Simulation summary

rock salt SrTe [Fm-3m] was studied in r²SCAN with spin-orbit coupling, where its valley splitting at the valence band maximum (r2SCAN) equals 0.000 meV.

Within r2SCAN, monoclinic LaSeS [P2_1/c] is found to have a r2SCAN high-frequency relative permittivity of 11.01.

Within r2SCAN, tetragonal Ba3ZrRuO7 [I4mm] is found to have an atomic volume of 15.3 A^3/atom.

Within HSE06, orthorhombic MnFeScO4 [Imma] is found to have an atomic volume of 11.6 A^3/atom.

Within r²SCAN+rVV10, Sr2Cr(BO3)2 [C2/m] is found to have a magnetic moment per atom of 0.00 μB per atom.

orthorhombic RbSrBr3 [Pnma] was studied in HSE06, where its computed direct band gap equals 5.82 eV.

orthorhombic AuTe2Br [Cmcm] was studied in HSE06, where its computed bandgap equals 0.56 eV.

Within r²SCAN+rVV10, tetragonal Rb2PdI5Br [P42_12] is found to have a magnetic moment per atom of 0.00 μB per atom.

orthorhombic BaSeO4 [Pnma] was studied in r2SCAN, where its ΔHf equals -1.88 eV per atom. In experiments on it, the formation enthalpy is -280 kcal/mol, or -2.024 eV/atom (298 K).

Within r²SCAN+rVV10, orthorhombic NaFeWO5 [P2_12_12_1] is found to have a magnetic moment per atom of 0.00 μB per atom.

Within derived from G₀W₀@HSE06, triclinic Cs3V2O3(O2)F5 [P-1] (start: HSE06) is found to have an Eg(G0W0) − Eg(HSE06) of 2.08 eV.

monoclinic Cs4SnTe2Se [Cm] (temperature: 300) was studied in Boltzmann equation in r²SCAN+rVV10, where its average κL at 300 K (BTE, r2SCAN) equals 0.23 W/m·K, its minimum over directions of the lattice thermal conductivity κl at 300 K from r2SCAN Boltzmann transport equals 0.20 W/m·K, its lattice thermal conductivity anisotropy ratio κ_max/κ_min at 300 K (BTE, r2SCAN) equals 1.45, its mean ratio of phonon line width to phonon frequency at 300 K (DFT-BTE, r2SCAN) equals 7.5 % and its wave-like tunneling fraction of the lattice thermal conductivity at 300 K from the Boltzmann transport equation with r2SCAN equals 32 %.

TaNbMoSe6 [P1] was studied in r²SCAN+rVV10 (remark: the magnetic order is undecided), where its maximum magnetic moment on an individual atom equals 0.16 μ_B, its magnetization equals 0.03 T and its magnitude of the spin polarisation P at the Fermi energy equals 18 %.

Within r2SCAN, CsEuTa2O7 [P4/mmm] is found to have a magnetic moment per atom of 0.55 μB per atom.

orthorhombic Li3NbO4 [Pmn2_1] was studied in r2SCAN, where its ΔHf equals -2.61 eV per atom.

triclinic MnAs2O5 [P1] was studied in r²SCAN+U, where its maximum magnetic moment on an individual atom equals 4.23 μ_B, its magnetization equals 0.00 T and its ferromagnetic stabilization energy relative to the lowest competing magnetic order equals -59 meV per magnetic atom.

Within PBE, Li3Ge [P-6m2] is found to have a mass density of 2.51 g/cm^3, a cohesive energy per atom of 2.48 eV per atom and a density of states at the Fermi level of 0.19 per eV per atom.

Within HSE06, orthorhombic NaBaH3 [Imma] is found to have a computed direct band gap of 3.42 eV.

BC4N [P3m1] was studied in r²SCANh, where its ΔHf equals -0.29 eV per atom.

Ba2TiWO6 [Fm-3m] was studied in r2SCAN, where its shear modulus μ equals 106 GPa and its E equals 267 GPa.

tetragonal CsRb2KAu4 [P4/mmm] was studied in PBE, where its magnetic moment per atom equals 0.00 μB per atom.

Within PBE, trigonal BaRu2O6 [P-31m] is found to have a magnetic moment per atom of 0.00 μB per atom.

tetragonal KU2O6 [P4bm] was studied in r²SCAN+U, where its atomic volume equals 16.9 A^3/atom.

monoclinic Ca2BN2(N3) [C2/m] was studied in r2SCAN, where its computed direct band gap equals 2.99 eV.

Within PBEsol, tetragonal Ca4Ag4Ga [I4/mmm] is found to have a ΔHf of -0.31 eV per atom.

BeHAsO4·H2O [P1] was studied in r²SCAN+rVV10, where its mass density equals 2.84 g/cm^3, its signed distance to the hull of all other phases (positive above) equals 16 meV per atom and its cohesive energy per atom equals 4.37 eV per atom.

LiBaTaO4 [I-4] was studied in r2SCAN, where its atomic volume equals 16.6 A^3/atom.

orthorhombic NaAgAs [Cmcm] was studied in r2SCAN, where its ΔHf equals -0.20 eV per atom.

Within r2SCAN, tetragonal La2VO5 [I4mm] is found to have an atomic volume of 14.3 A^3/atom.

rhombohedral perovskite CsGeCl3 was studied in HSEsol, where its computed direct band gap equals 5.13 eV and its mass density equals 3.00 g/cm^3. Measurements on CsGeCl3 (hexagonal) find a density of 3.15 g/cm³ (298 K).

Within LAK, tetragonal Cs4Ba3Mg10P10 [I4/mmm] is found to have a computed direct band gap of 1.74 eV.

orthorhombic USi [Pnma] was studied in r2SCAN, where its mass density equals 11.97 g/cm^3, its cohesive energy per atom equals 5.45 eV per atom and its density of states at the Fermi level equals 1.04 per eV per atom. Experimentally, it has a density of 10.4 g/cm³ (orthorhombic, theoretical density).